compound, symmetry, functional, remark, AuAg₂In₄–AuCu₂In₄ mixing energy (C2/m endmembers as reference) [meV/atom]
AuCuAgIn₄, "P1, triclinic", hybrid DFT (HSE06), doubtful: it includes the strain energy of another functional's geometry, 11.72